Simulation summary

the rhombohedral CaHgI2(11-20) surface in No. 166 (slab thickness = 15.4 Å) was studied in HSE06, where its ionization potential equals 6.08 eV.

Within r²SCAN, orthorhombic Sr2Pt2GaAl in No. 72 is found to have an electronic density of states near the Fermi level (within about 0.4 eV) of 0.532 states/eV per atom.

Within PBEsol, the (10-10) surface of α-UO3 in P-3m1 (19.5 Å film) is found to have an electron affinity (EA) of 5.62 eV.

Within r²SCAN, Sb at the Se position in hexagonal Y2CSe in No. 194 (1 of 8 replaced) is found to have a unit-cell edge length a of 3.769 Å, a c of 13.40 Å, an avg. dopant–NN distance (6 neighbors) of 3.021 Å and a volumetric strain based on volume per atom of 1.311 %.